Relaxed structures from a DFT study of these cases:
- bulk monoclinic (P21/c) Hf0.5Zr0.5O2; ordered alloy, clamped to the polar phase's lattice in its (001) plane, twofold axis a along the polar phase's long axis
- bulk fcc Pt; stress-free
- a shorted capacitor of monoclinic (P21/c) Hf0.5Zr0.5O2 (001) between Pt(110) electrodes; 8 cation planes thick, ordered alloy, clamped to the polar phase's lattice, twofold axis a along the polar phase's long axis, fcc Pt strained to fit the film, abrupt single-domain model

They can include metastable forms, forms that only their symmetry keeps from distorting, and reference structures, such as a clean host or a free molecule. Many lattices were held, and may come from another functional. Learned potentials proposed many of the starting structures, and made any amorphous part.

A periodic stack of film and electrode (24 Hf, 96 O, 56 Pt and 24 Zr atoms), relaxed in r2SCAN+rVV10 with its third lattice vector free:
200
Lattice="5.2453 0 0 0.0046 15.1053 0 -0.5713 -5.4001 32.5014" pbc="T T T"
Zr 2.833 12.318 0.013
Zr 2.72 2.357 0.076
Zr 2.812 7.433 0.108
O 1.673 4.052 0.378
O 1.815 9.104 0.391
O 1.564 13.962 0.454
O 3.914 0.828 0.987
O 3.943 5.794 1.014
O 1.181 6.343 1.218
O 3.966 10.812 1.236
O 1.19 1.275 1.325
O 1.222 11.336 1.399
O 3.574 13.196 1.916
O 3.372 3.048 2.071
O 3.369 8.022 2.138
Zr 2.359 -0.289 2.279
Zr 2.354 4.798 2.283
Zr 2.366 9.814 2.369
Hf 4.969 1.946 2.699
Hf 4.997 6.959 2.697
Hf 4.997 11.993 2.76
O 0.761 3.678 2.948
O 0.726 8.713 2.952
O 0.879 13.682 3.056
O 3.868 0.386 3.666
O 3.862 5.418 3.676
O 3.859 10.457 3.775
O 1.307 0.906 3.909
O 1.317 5.945 3.873
O 1.31 10.955 3.969
O 4.398 2.651 4.658
O 4.44 7.647 4.695
O 4.337 12.77 4.651
Hf 0.184 -0.621 4.914
Hf 0.174 4.402 4.887
Hf 0.168 9.42 4.932
Zr 2.797 1.539 5.304
Zr 2.806 6.574 5.303
Zr 2.798 11.609 5.361
O 1.766 3.292 5.537
O 1.807 8.341 5.525
O 1.725 13.339 5.616
O 3.94 -0.012 6.313
O 3.952 5.012 6.299
O 3.958 10.053 6.345
O 1.197 0.52 6.523
O 1.2 5.548 6.493
O 1.2 10.567 6.544
O 3.383 2.239 7.279
O 3.368 7.251 7.285
O 3.394 12.313 7.315
Zr 2.342 -1.039 7.534
Zr 2.35 3.988 7.503
Zr 2.36 9.015 7.52
Hf 4.972 1.131 7.934
Hf 4.98 6.158 7.914
Hf 4.99 11.2 7.951
O 0.735 7.921 8.132
O 0.753 2.877 8.162
O 0.756 12.951 8.194
O 3.847 -0.411 8.939
O 3.845 4.616 8.913
O 3.843 9.664 8.926
O 1.296 0.116 9.135
O 1.295 5.143 9.109
O 1.304 10.174 9.123
O 4.389 1.856 9.886
O 4.39 6.887 9.855
O 4.413 11.916 9.918
Hf 0.162 -1.425 10.134
Hf 0.169 3.601 10.114
Hf 0.157 8.637 10.097
Zr 2.791 0.744 10.545
Zr 2.799 5.772 10.514
Zr 2.787 10.823 10.529
O 1.753 7.526 10.734
O 1.759 2.494 10.768
O 1.78 12.588 10.763
O 3.946 4.213 11.525
O 3.947 9.271 11.505
O 3.942 -0.814 11.556
O 1.19 -0.278 11.749
O 1.202 4.745 11.735
O 1.189 9.785 11.704
O 3.421 6.5 12.432
O 3.375 1.441 12.511
O 3.338 11.497 12.525
Zr 2.335 -1.841 12.745
Zr 2.345 3.194 12.744
Zr 2.349 8.23 12.689
Hf 4.959 5.355 13.134
Hf 4.979 10.42 13.116
Hf 4.968 0.332 13.161
O 0.743 2.084 13.389
O 0.81 7.07 13.398
O 0.704 12.194 13.352
O 3.835 3.829 14.138
O 3.836 8.885 14.08
O 3.823 -1.21 14.175
O 1.287 9.383 14.273
O 1.278 -0.684 14.372
O 1.274 4.349 14.382
O 4.267 6.159 14.991
O 4.381 1.057 15.101
O 4.42 11.127 15.096
Hf 0.171 2.79 15.348
Hf 0.147 7.848 15.289
Hf 0.142 -2.223 15.352
Zr 2.779 10.028 15.678
Zr 2.785 -0.061 15.765
Zr 2.781 5.027 15.768
O 1.777 11.821 15.908
O 1.77 1.69 15.976
O 1.571 6.646 16.132
O 3.95 3.463 16.723
O 3.923 8.505 16.65
O 3.959 -1.606 16.831
O 1.179 9.03 16.813
O 1.197 -1.056 17.034
O 1.226 3.91 17.061
O 3.58 5.882 17.594
O 3.465 0.685 17.671
O 3.329 10.738 17.656
Zr 2.328 -2.696 17.939
Zr 2.421 2.383 17.971
Zr 2.309 7.524 18.037
Hf -0.242 9.664 18.21
Hf -0.284 4.681 18.281
Hf -0.265 -0.434 18.376
O 0.791 1.262 18.539
O 0.642 11.53 18.583
O 1.043 6.092 18.86
O 3.814 8.344 19.193
O 3.599 3.541 19.325
O 1.228 8.774 19.252
Pt 0.896 -2.064 20.308
Pt 3.528 -2.007 20.349
Pt 0.958 2.102 20.476
Pt 3.591 1.791 20.566
Pt 1.03 5.053 20.713
Pt 3.642 5.263 20.878
Pt 3.666 9.002 21.136
Pt 1.047 9.028 21.217
Pt 2.248 -0.155 21.788
Pt -0.356 -0.139 21.838
Pt -0.339 11.236 22.013
Pt 2.295 11.225 22.044
Pt -0.334 3.414 22.406
Pt 2.278 3.404 22.397
Pt -0.316 6.996 22.424
Pt 2.307 7.002 22.434
Pt 3.587 -1.976 23.474
Pt 0.965 -1.948 23.455
Pt 0.965 1.429 23.686
Pt 3.584 1.447 23.713
Pt 3.595 9.262 23.715
Pt 0.973 9.194 23.763
Pt 3.592 5.13 24.007
Pt 0.969 5.181 24.006
Pt -0.335 -3.81 25.066
Pt 2.286 -3.798 25.071
Pt -0.344 -0.328 25.272
Pt 2.279 -0.329 25.272
Pt -0.345 7.224 25.276
Pt 2.277 7.223 25.276
Pt 2.269 3.14 25.48
Pt -0.355 3.153 25.482
Pt 0.966 9.317 26.544
Pt 3.589 9.265 26.548
Pt 0.977 -2.103 26.832
Pt 0.96 5.183 26.839
Pt 3.583 5.254 26.788
Pt 3.595 -2.087 26.858
Pt 0.972 1.318 27.072
Pt 3.595 1.291 27.091
Pt -0.349 -4.07 28.142
Pt -0.371 7.449 28.129
Pt 2.252 7.442 28.119
Pt 2.286 -4.062 28.153
Pt -0.34 3.208 28.538
Pt 2.272 3.219 28.505
Pt -0.323 -0.521 28.704
Pt 2.319 -0.503 28.76
Pt 3.514 5.415 29.334
Pt 0.894 5.442 29.417
Pt 0.922 9.186 29.67
Pt 3.532 9.393 29.839
Pt 0.978 -2.447 29.982
Pt 3.611 -2.758 30.072
Pt 1.035 1.343 30.203
Pt 3.666 1.402 30.237
O 0.966 -4.197 31.225
O 3.34 5.666 31.3
O 0.754 6.102 31.359
O 3.529 8.351 31.689
O 3.777 -1.921 32.009
O 3.931 2.912 31.965
Hf -0.411 -0.226 32.173
Hf -0.393 -5.343 32.268
Hf -0.431 4.778 32.34
